Simulation summary

compound  symmetry  system  method  remark  formation energy [eV per atom]
WReO6  P4/mmm  started as Pmm2  DFT (PBE)  doubtful: it includes the strain energy of another functional's geometry  -1.89
Mg2VP2O9  I4cm  -  PBE+U  -  -2.89
Al2NBr  P-6m2  -  PET-MAD-S 1.6 (machine-learned potential)  doubtful: it includes the strain energy of another functional's geometry  -0.59
Ca2FeNiO5  Ima2  -  PBE+U  -  -2.24
LuSi  Cmcm  -  PET-OMat-S (machine-learned potential)  -  -0.79
YCo5  P6/mmm  -  WC  doubtful: it includes the strain energy of another functional's geometry  -0.10
Hf3Si3N8  Pm  -  PW91  doubtful: it includes the strain energy of another functional's geometry  -1.27
Sn2BiTaO6  R-3  -  MACE-MPA-0 (machine-learned potential)  -  -1.88